Relaxed structures from a DFT study of interstitial H at the (-111) twin boundary in monoclinic HfO2

They can include metastable forms and reference structures, such as a clean host or a free molecule. Learned potentials proposed many of the starting structures, and made any amorphous part.

A periodic cell (1 H, 120 Hf and 240 O atoms, charge +1), relaxed in r2SCAN:
361
Lattice="10.2331 -6.5272 0 9.9524 6.5272 0 3.0351 1.2752 31.4417" pbc="T T T"
O 6.111 -0.457 0.08
O 12.84 -0.457 0.08
O 9.335 6.07 0.08
O 7.741 -3.902 0.312
O 4.237 2.626 0.312
O 10.966 2.625 0.312
O 4.005 -1.742 0.511
O 10.734 -1.742 0.511
O 17.462 -1.742 0.511
Hf 4.178 0.419 0.562
Hf 10.907 0.419 0.562
Hf 17.634 0.419 0.562
Hf 6.011 -2.55 0.775
Hf 12.739 -2.55 0.775
Hf 9.235 3.977 0.775
Hf 9.53 -3.243 1.161
Hf 6.025 3.284 1.161
Hf 12.753 3.284 1.162
O 11.451 -4.11 1.277
Hf 0.999 0.375 1.285
Hf 7.728 0.374 1.285
Hf 14.456 0.375 1.286
O 7.947 2.417 1.277
O 14.675 2.417 1.277
O 7.944 -1.785 1.617
O 14.673 -1.785 1.618
O 11.168 4.742 1.618
O 9.248 -5.259 1.872
O 5.744 1.268 1.871
O 12.473 1.269 1.873
O 2.963 0.453 2.188
O 9.693 0.453 2.188
O 16.42 0.454 2.189
O 5.743 -2.102 2.834
O 12.472 -2.102 2.834
O 8.967 4.426 2.834
O 9.691 -2.934 3.211
O 6.186 3.594 3.212
O 12.915 3.594 3.212
O 0.767 0.163 3.458
O 7.496 0.163 3.458
O 14.224 0.163 3.459
Hf 7.682 -2.023 3.738
Hf 14.41 -2.023 3.738
Hf 10.906 4.505 3.739
O 7.52 -4.061 3.87
O 4.014 2.465 3.867
O 10.745 2.466 3.869
Hf 9.469 -4.979 4.009
Hf 5.965 1.547 4.007
Hf 12.694 1.548 4.011
Hf 2.724 0.905 4.179
Hf 9.455 0.904 4.178
Hf 16.18 0.906 4.18
Hf 4.484 -2.015 4.436
Hf 11.212 -2.015 4.435
O 4.668 0.018 4.36
O 11.398 0.018 4.361
O 18.125 0.019 4.361
Hf 7.708 4.513 4.435
O 7.941 2.321 4.749
O 11.442 -4.207 4.753
O 14.666 2.321 4.754
O 9.22 -1.121 4.955
O 15.948 -1.121 4.956
O 12.443 5.407 4.957
O 6.409 -1.912 5.337
O 13.137 -1.915 5.338
O 9.633 4.614 5.338
O 9.266 -4.529 6.008
O 5.763 1.999 6.003
O 12.49 2 6.01
O 2.955 1.182 6.378
O 9.688 1.181 6.377
O 16.412 1.182 6.379
O 10.965 -2.242 6.592
O 7.462 4.283 6.591
O 14.189 4.285 6.592
Hf 11.206 -4.434 6.89
Hf 7.71 2.092 6.882
Hf 14.429 2.094 6.895
O 7.514 0.058 7.02
O 14.239 0.058 7.02
O 10.735 6.585 7.023
Hf 2.729 -0.836 7.14
Hf 9.46 -0.836 7.139
Hf 16.186 -0.836 7.137
Hf 6.215 -1.496 7.33
Hf 12.942 -1.495 7.331
Hf 9.438 5.03 7.332
O 8.16 -2.388 7.475
O 14.888 -2.388 7.476
O 11.385 4.14 7.478
Hf 4.464 2.103 7.574
Hf 11.198 2.102 7.585
Hf 17.921 2.103 7.579
O 4.704 -0.09 7.897
O 11.434 -0.089 7.9
O 18.16 -0.091 7.898
O 12.71 -3.508 8.115
O 9.211 3.016 8.114
O 15.935 3.019 8.115
O 9.91 -4.331 8.48
O 6.41 2.19 8.464
O 13.136 2.194 8.486
O 2.535 -0.419 9.156
O 9.271 -0.426 9.156
O 15.989 -0.414 9.15
O 6.451 -1.208 9.536
O 13.177 -1.206 9.542
O 9.675 5.321 9.541
O 4.229 1.875 9.729
O 10.958 1.874 9.743
O 17.681 1.875 9.733
Hf 4.458 -0.315 10.036
Hf 11.192 -0.315 10.047
Hf 17.912 -0.315 10.038
O 11 -2.35 10.132
O 7.502 4.179 10.125
O 14.222 4.183 10.136
Hf 12.942 -3.237 10.289
Hf 9.45 3.293 10.293
Hf 16.172 3.296 10.291
Hf 6.221 2.635 10.427
Hf 9.701 -3.878 10.451
Hf 12.93 2.651 10.47
O 11.65 -4.791 10.631
O 8.157 1.727 10.611
O 14.879 1.737 10.629
Hf 8.002 -0.315 10.734
Hf 14.721 -0.293 10.731
Hf 11.217 6.219 10.738
O 8.171 -2.498 11.032
O 14.92 -2.496 10.996
O 11.4 4.035 11.034
O 5.986 0.604 11.257
O 12.713 0.603 11.283
O 19.433 0.609 11.269
O 3.203 -0.212 11.67
O 9.941 -0.238 11.677
O 16.652 -0.232 11.661
O 12.723 -2.759 12.303
O 9.209 3.723 12.307
O 15.922 3.749 12.302
O 9.923 -3.587 12.62
O 6.433 2.934 12.592
O 13.138 2.927 12.625
O 14.454 -0.571 12.881
O 7.721 -0.538 12.862
O 10.949 5.983 12.868
Hf 14.769 -2.703 13.09
Hf 7.917 -2.701 13.2
O 4.233 1.793 13.194
O 10.956 1.755 13.239
O 17.68 1.78 13.218
Hf 11.167 3.813 13.199
Hf 6.143 0.897 13.282
Hf 12.869 0.895 13.319
Hf 19.595 0.898 13.297
Hf 2.928 0.222 13.709
Hf 9.637 0.228 13.732
Hf 16.382 0.229 13.721
Hf 11.425 -2.75 13.868
Hf 8 3.787 13.935
Hf 14.703 3.783 13.925
O 4.93 -0.568 13.986
O 18.397 -0.58 13.994
O 11.731 -0.637 14.052
O 11.405 -4.947 14.182
O 7.896 1.573 14.187
O 14.638 1.576 14.173
O 16.286 -1.869 14.391
O 9.539 -1.844 14.393
O 12.779 4.678 14.399
O 13.477 -2.758 14.787
O 6.66 -2.486 14.766
O 9.902 4.04 14.77
H 13.506 -3.71 15.103
O 3.099 1.232 15.549
O 9.794 1.079 15.579
O 16.519 1.072 15.575
O 12.549 2.099 15.812
O 19.288 2.121 15.835
O 5.823 2.127 15.858
O 11.437 -3.039 16.076
O 14.647 3.442 16.116
O 7.927 3.451 16.114
O 7.992 -0.785 16.239
O 14.655 -0.802 16.182
O 11.238 5.776 16.215
Hf 11.334 -5.23 16.411
Hf 7.842 1.291 16.415
Hf 14.568 1.279 16.399
Hf 9.462 -2.272 16.576
Hf 16.187 -2.28 16.571
Hf 12.694 4.249 16.566
Hf 6.165 -1.686 16.779
Hf 9.391 4.851 16.776
Hf 12.853 -1.652 16.861
O 4.165 -0.801 16.926
O 10.883 -0.808 17.015
O 17.628 -0.825 16.965
Hf 4.397 1.242 17.104
Hf 17.834 1.244 17.069
Hf 11.103 1.261 17.072
O 14.319 -3.083 17.376
O 10.834 3.448 17.358
O 17.554 3.432 17.364
O 6.298 0.347 17.609
O 13.019 0.368 17.619
O 19.75 0.352 17.596
O 12.581 -5.15 17.992
O 9.073 1.401 18.001
O 15.799 1.366 17.991
O 9.813 -2.847 18.537
O 6.301 3.692 18.54
O 13.036 3.701 18.537
O 12.595 -1.974 18.925
O 9.098 4.541 18.913
O 15.822 4.541 18.913
O 4.572 1.455 19.233
O 11.294 1.465 19.227
O 18.023 1.452 19.218
Hf 7.849 -2.886 19.5
Hf 14.584 -2.878 19.511
Hf 11.074 3.649 19.502
O 8.057 -0.838 19.555
O 14.774 -0.832 19.554
O 11.277 5.696 19.552
Hf 6.093 0.037 19.76
Hf 19.541 0.039 19.751
Hf 12.811 0.06 19.771
Hf 2.592 0.724 19.948
Hf 9.325 0.725 19.946
Hf 16.053 0.722 19.943
O 7.363 1.59 20.138
O 14.092 1.597 20.143
O 20.818 1.59 20.135
Hf 11.074 -2.901 20.167
Hf 7.582 3.628 20.156
Hf 14.307 3.634 20.158
O 10.844 -0.713 20.477
O 17.573 -0.718 20.469
O 14.07 5.812 20.472
O 13.057 -3.775 20.699
O 9.556 2.749 20.703
O 16.287 2.746 20.698
O 9.144 -2.962 21.061
O 15.877 -2.957 21.064
O 12.368 3.573 21.061
O 6.305 -0.45 21.732
O 13.032 -0.445 21.736
O 19.76 -0.446 21.727
O 9.099 0.42 22.105
O 15.828 0.417 22.102
O 12.323 6.947 22.103
O 11.317 -2.688 22.32
O 7.815 3.839 22.316
O 14.544 3.84 22.316
Hf 11.084 -0.498 22.633
Hf 17.814 -0.5 22.627
Hf 14.31 6.028 22.63
O 4.551 1.544 22.696
O 11.28 1.544 22.695
O 18.007 1.543 22.697
Hf 12.83 -4.091 22.896
Hf 9.325 2.437 22.894
Hf 16.054 2.435 22.893
Hf 9.352 -3.444 23.061
Hf 5.851 3.084 23.06
Hf 12.578 3.085 23.057
O 14.126 -2.549 23.236
O 10.622 3.978 23.237
O 17.35 3.977 23.237
Hf 7.595 -0.507 23.326
Hf 14.325 -0.507 23.327
Hf 10.817 6.02 23.322
O 7.358 1.68 23.622
O 14.087 1.68 23.621
O 20.815 1.679 23.622
O 9.575 -1.423 23.834
O 16.306 -1.423 23.834
O 12.801 5.105 23.832
O 5.647 -0.56 24.21
O 12.375 -0.56 24.212
O 19.103 -0.561 24.208
O 13.04 -4.582 24.874
O 9.535 1.943 24.874
O 16.263 1.944 24.874
O 5.615 2.774 25.231
O 12.344 2.774 25.23
O 19.072 2.774 25.231
O 7.832 -0.292 25.47
O 14.562 -0.292 25.469
O 11.056 6.235 25.467
O 11.316 -2.598 25.791
Hf 7.596 1.892 25.791
Hf 14.324 1.892 25.79
Hf 21.053 1.891 25.791
O 7.812 3.929 25.79
O 14.54 3.93 25.791
Hf 9.357 -1.733 26.01
Hf 16.085 -1.733 26.009
Hf 12.58 4.794 26.007
Hf 5.865 -1.054 26.199
Hf 12.594 -1.054 26.2
Hf 19.323 -1.054 26.198
O 10.623 -0.174 26.39
O 17.352 -0.174 26.388
Hf 4.102 1.874 26.445
Hf 10.831 1.875 26.444
Hf 17.558 1.874 26.444
O 13.847 6.353 26.388
O 14.112 -2.467 26.714
O 10.607 4.06 26.713
O 17.336 4.06 26.714
O 6.074 0.979 27.017
O 12.803 0.979 27.017
O 19.532 0.979 27.016
O 12.375 -4.693 27.396
O 8.871 1.835 27.396
O 15.599 1.834 27.395
O 9.609 -2.415 27.936
O 16.337 -2.415 27.936
O 12.833 4.113 27.935
O 12.386 -1.377 28.333
O 8.882 5.151 28.331
O 15.61 5.151 28.332
O 4.342 2.079 28.578
O 11.07 2.078 28.578
O 17.799 2.078 28.578
Hf 14.299 -2.266 28.877
Hf 10.794 4.261 28.876
Hf 17.522 4.26 28.877
O 7.781 -0.199 28.953
O 14.509 -0.199 28.953
O 11.004 6.328 28.954
Hf 5.788 0.664 29.156
Hf 12.516 0.664 29.156
Hf 19.245 0.664 29.156
Hf 9.215 1.249 29.367
Hf 15.943 1.249 29.367
Hf 22.672 1.249 29.367
Hf 10.838 -2.312 29.534
Hf 17.566 -2.312 29.534
Hf 14.062 4.215 29.533
O 10.687 -0.239 29.684
O 17.415 -0.239 29.684
O 13.91 6.288 29.684
O 7.266 2.057 29.818
O 13.995 2.057 29.817
O 20.723 2.057 29.818
O 12.865 -3.097 30.155
O 9.361 3.43 30.154
O 16.089 3.428 30.153
O 8.893 -2.109 30.357
O 15.622 -2.108 30.357
O 12.117 4.418 30.356
O 5.303 1.441 31.162
O 12.032 1.441 31.162
O 18.76 1.441 31.162

A periodic cell (120 Hf and 240 O atoms), relaxed in r2SCAN:
360
Lattice="10.2331 -6.5272 0 9.9524 6.5272 0 3.0351 1.2752 31.4417" pbc="T T T"
O 6.111 -0.455 0.081
O 12.84 -0.454 0.081
O 9.335 6.073 0.081
O 7.749 -3.895 0.308
O 4.245 2.632 0.308
O 10.973 2.632 0.308
O 4.003 -1.738 0.51
O 10.732 -1.738 0.51
O 17.46 -1.738 0.51
Hf 4.177 0.423 0.563
Hf 10.906 0.423 0.563
Hf 17.634 0.423 0.563
Hf 6.011 -2.545 0.775
Hf 12.739 -2.545 0.775
Hf 9.235 3.982 0.775
Hf 9.528 -3.235 1.173
Hf 6.023 3.293 1.173
Hf 12.752 3.293 1.173
O 11.449 -4.104 1.275
Hf 0.999 0.381 1.288
Hf 7.727 0.381 1.288
Hf 14.456 0.381 1.288
O 7.945 2.424 1.275
O 14.673 2.423 1.275
O 7.942 -1.779 1.621
O 14.67 -1.779 1.621
O 11.166 4.748 1.621
O 9.248 -5.253 1.872
O 5.743 1.275 1.872
O 12.472 1.275 1.872
O 2.962 0.461 2.188
O 9.691 0.461 2.188
O 16.419 0.461 2.188
O 5.739 -2.094 2.834
O 12.467 -2.094 2.834
O 8.963 4.433 2.834
O 9.688 -2.927 3.216
O 6.183 3.6 3.216
O 12.912 3.6 3.216
O 0.765 0.172 3.459
O 7.494 0.172 3.459
O 14.222 0.172 3.459
Hf 7.676 -2.015 3.745
Hf 14.404 -2.015 3.745
Hf 10.9 4.513 3.745
O 7.517 -4.054 3.867
O 4.012 2.473 3.867
O 10.741 2.473 3.867
Hf 9.467 -4.971 4.017
Hf 5.962 1.556 4.017
Hf 12.691 1.556 4.017
Hf 2.72 0.913 4.186
Hf 9.448 0.913 4.186
Hf 16.177 0.913 4.186
Hf 4.48 -2.006 4.442
Hf 11.209 -2.006 4.442
O 4.666 0.027 4.362
O 11.395 0.027 4.362
O 18.123 0.027 4.362
Hf 7.704 4.521 4.442
O 11.44 -4.197 4.753
O 7.935 2.33 4.754
O 14.664 2.33 4.753
O 9.217 -1.112 4.953
O 15.945 -1.112 4.953
O 12.441 5.415 4.953
O 6.404 -1.903 5.338
O 13.133 -1.903 5.338
O 9.628 4.624 5.338
O 9.261 -4.515 6.008
O 5.757 2.012 6.008
O 12.485 2.012 6.008
O 2.953 1.191 6.377
O 9.681 1.191 6.377
O 16.41 1.191 6.377
O 10.962 -2.231 6.592
O 7.457 4.296 6.592
O 14.186 4.296 6.592
Hf 11.201 -4.423 6.9
Hf 7.697 2.104 6.9
Hf 14.425 2.104 6.9
O 7.506 0.068 7.016
O 14.235 0.068 7.016
O 10.73 6.596 7.016
Hf 2.725 -0.823 7.148
Hf 9.454 -0.823 7.148
Hf 16.183 -0.823 7.148
Hf 6.208 -1.485 7.34
Hf 12.937 -1.485 7.34
Hf 9.432 5.042 7.341
O 8.156 -2.376 7.472
O 14.885 -2.376 7.472
O 11.38 4.151 7.472
Hf 4.461 2.116 7.588
Hf 11.19 2.116 7.588
Hf 17.918 2.116 7.588
O 4.701 -0.077 7.896
O 11.429 -0.077 7.896
O 18.158 -0.077 7.896
O 12.709 -3.499 8.111
O 9.205 3.028 8.112
O 15.933 3.028 8.112
O 9.906 -4.319 8.481
O 6.401 2.208 8.481
O 13.13 2.208 8.481
O 2.53 -0.405 9.15
O 9.258 -0.404 9.15
O 15.987 -0.405 9.15
O 6.446 -1.195 9.535
O 13.174 -1.195 9.535
O 9.669 5.332 9.535
O 4.223 1.889 9.735
O 10.951 1.89 9.735
O 17.68 1.889 9.735
Hf 4.453 -0.302 10.046
Hf 11.182 -0.301 10.046
Hf 17.911 -0.302 10.046
O 10.997 -2.335 10.127
O 7.492 4.192 10.127
O 14.22 4.192 10.127
Hf 12.943 -3.221 10.302
Hf 9.438 3.306 10.302
Hf 16.167 3.306 10.302
Hf 9.7 -3.863 10.472
Hf 6.196 2.663 10.471
Hf 12.924 2.664 10.471
O 11.65 -4.781 10.622
O 8.145 1.746 10.622
O 14.874 1.746 10.621
Hf 7.987 -0.293 10.744
Hf 14.715 -0.293 10.743
Hf 11.21 6.234 10.744
O 8.169 -2.48 11.029
O 14.897 -2.48 11.03
O 11.393 4.047 11.029
O 5.974 0.619 11.273
O 12.703 0.619 11.272
O 19.432 0.619 11.273
O 3.195 -0.213 11.655
O 9.924 -0.213 11.655
O 16.652 -0.213 11.655
O 12.7 -2.77 12.3
O 9.196 3.757 12.3
O 15.924 3.758 12.3
O 9.92 -3.583 12.617
O 6.414 2.945 12.617
O 13.143 2.945 12.616
O 7.721 -0.529 12.867
O 14.449 -0.529 12.868
O 10.944 5.999 12.868
Hf 7.935 -2.689 13.201
Hf 14.664 -2.689 13.2
O 4.213 1.796 13.214
O 10.942 1.796 13.213
O 17.67 1.796 13.214
Hf 11.159 3.838 13.201
Hf 6.135 0.926 13.314
Hf 12.863 0.927 13.315
Hf 19.592 0.927 13.315
Hf 2.924 0.237 13.714
Hf 9.652 0.237 13.714
Hf 16.38 0.237 13.714
Hf 11.486 -2.731 13.925
Hf 7.981 3.796 13.926
Hf 14.709 3.796 13.926
O 4.931 -0.57 13.979
O 11.66 -0.57 13.979
O 18.387 -0.57 13.978
O 11.418 -4.941 14.181
O 7.913 1.587 14.181
O 14.642 1.587 14.18
O 9.552 -1.854 14.407
O 16.28 -1.854 14.407
O 12.776 4.674 14.407
O 6.667 -2.478 14.767
O 13.395 -2.477 14.768
O 9.89 4.05 14.767
O 3.074 1.076 15.573
O 9.802 1.077 15.573
O 16.531 1.076 15.573
O 5.829 2.081 15.796
O 12.557 2.081 15.795
O 19.286 2.08 15.795
O 11.432 -3.09 16.114
O 7.927 3.437 16.114
O 14.656 3.437 16.114
O 8.007 -0.794 16.246
O 14.735 -0.794 16.246
O 11.231 5.733 16.246
Hf 11.36 -5.248 16.399
Hf 7.856 1.279 16.399
Hf 14.584 1.279 16.399
Hf 9.478 -2.285 16.565
Hf 16.207 -2.285 16.565
Hf 12.702 4.242 16.565
Hf 6.177 -1.695 16.776
Hf 12.905 -1.695 16.776
Hf 9.401 4.832 16.777
O 4.186 -0.833 16.973
O 10.915 -0.832 16.972
O 17.644 -0.833 16.973
Hf 4.393 1.235 17.058
Hf 11.121 1.235 17.058
Hf 17.85 1.235 17.058
O 14.348 -3.108 17.358
O 10.843 3.419 17.358
O 17.572 3.419 17.358
O 6.307 0.345 17.6
O 13.035 0.345 17.599
O 19.764 0.345 17.6
O 12.59 -5.148 17.995
O 9.085 1.379 17.995
O 15.814 1.379 17.995
O 9.821 -2.856 18.538
O 6.316 3.671 18.538
O 13.045 3.671 18.538
O 12.616 -2.004 18.917
O 9.111 4.523 18.917
O 15.84 4.523 18.917
O 4.58 1.44 19.219
O 11.309 1.44 19.219
O 18.037 1.44 19.219
Hf 7.861 -2.9 19.492
Hf 14.59 -2.9 19.492
O 14.795 -0.852 19.55
Hf 11.085 3.627 19.492
O 8.067 -0.852 19.55
O 11.291 5.676 19.55
Hf 6.097 0.027 19.739
Hf 12.826 0.027 19.739
Hf 19.554 0.027 19.739
Hf 2.606 0.708 19.93
Hf 9.335 0.708 19.931
Hf 16.063 0.708 19.931
Hf 11.095 -2.916 20.148
O 7.375 1.574 20.135
O 14.104 1.574 20.135
O 20.832 1.574 20.136
Hf 7.59 3.611 20.148
Hf 14.319 3.612 20.148
O 10.857 -0.732 20.467
O 17.585 -0.732 20.467
O 14.081 5.795 20.467
O 13.074 -3.798 20.701
O 9.57 2.729 20.701
O 16.298 2.729 20.701
O 9.156 -2.973 21.059
O 15.885 -2.973 21.059
O 12.38 3.554 21.059
O 6.314 -0.457 21.725
O 13.042 -0.457 21.725
O 19.771 -0.457 21.725
O 9.111 0.403 22.101
O 15.84 0.403 22.101
O 12.335 6.93 22.101
O 11.331 -2.701 22.312
O 7.827 3.826 22.313
O 14.555 3.826 22.313
Hf 11.096 -0.513 22.617
Hf 17.825 -0.513 22.617
Hf 14.32 6.014 22.617
O 4.562 1.529 22.699
O 11.29 1.529 22.699
O 18.019 1.529 22.699
Hf 12.84 -4.106 22.882
Hf 9.335 2.421 22.882
Hf 16.064 2.421 22.883
Hf 9.364 -3.455 23.047
Hf 5.859 3.072 23.047
Hf 12.588 3.072 23.047
O 14.137 -2.562 23.23
O 10.633 3.965 23.23
O 17.361 3.965 23.23
Hf 7.603 -0.52 23.313
Hf 14.331 -0.52 23.313
Hf 10.827 6.007 23.313
O 7.368 1.668 23.617
O 14.096 1.668 23.617
O 20.825 1.668 23.617
O 9.587 -1.437 23.829
O 16.316 -1.437 23.829
O 12.811 5.09 23.829
O 5.656 -0.577 24.205
O 12.385 -0.577 24.205
O 19.113 -0.576 24.205
O 13.047 -4.587 24.871
O 9.543 1.94 24.871
O 16.271 1.94 24.871
O 5.624 2.765 25.229
O 12.353 2.765 25.229
O 19.081 2.765 25.229
O 7.842 -0.301 25.463
O 14.57 -0.301 25.463
O 11.066 6.226 25.463
O 11.324 -2.607 25.795
Hf 7.604 1.882 25.782
Hf 14.333 1.883 25.782
Hf 21.061 1.882 25.782
O 7.819 3.92 25.795
O 14.548 3.92 25.795
Hf 9.364 -1.741 25.999
Hf 16.092 -1.741 25.999
Hf 12.588 4.786 25.999
Hf 5.873 -1.06 26.191
Hf 12.601 -1.06 26.191
Hf 19.33 -1.06 26.191
O 10.632 -0.181 26.379
O 17.36 -0.181 26.379
Hf 4.109 1.867 26.438
Hf 10.837 1.867 26.438
Hf 17.566 1.867 26.438
O 13.856 6.346 26.379
O 14.118 -2.473 26.711
O 10.614 4.054 26.711
O 17.342 4.054 26.711
O 6.083 0.971 27.013
O 12.811 0.971 27.013
O 19.54 0.971 27.013
O 12.382 -4.705 27.392
O 8.878 1.822 27.392
O 15.606 1.823 27.392
O 9.613 -2.411 27.935
O 16.341 -2.411 27.935
O 12.837 4.116 27.935
O 12.392 -1.378 28.33
O 8.887 5.149 28.33
O 15.616 5.149 28.33
O 4.351 2.075 28.572
O 11.079 2.075 28.572
O 17.808 2.075 28.572
Hf 14.305 -2.268 28.872
Hf 10.801 4.259 28.872
Hf 17.529 4.259 28.872
O 7.783 -0.2 28.958
O 14.512 -0.2 28.958
O 11.007 6.327 28.958
Hf 5.793 0.662 29.153
Hf 12.521 0.662 29.153
Hf 19.25 0.662 29.153
Hf 9.22 1.252 29.365
Hf 15.948 1.252 29.365
Hf 22.677 1.252 29.365
Hf 10.843 -2.312 29.531
Hf 17.571 -2.312 29.531
Hf 14.066 4.215 29.531
O 10.691 -0.239 29.684
O 17.42 -0.239 29.684
O 13.915 6.288 29.684
O 7.266 2.057 29.816
O 13.995 2.057 29.816
O 20.723 2.058 29.816
O 12.87 -3.112 30.135
O 9.365 3.415 30.135
O 16.093 3.415 30.135
O 8.896 -2.109 30.357
O 15.624 -2.109 30.357
O 12.12 4.418 30.357
O 5.303 1.445 31.163
O 12.031 1.445 31.163
O 18.76 1.445 31.163
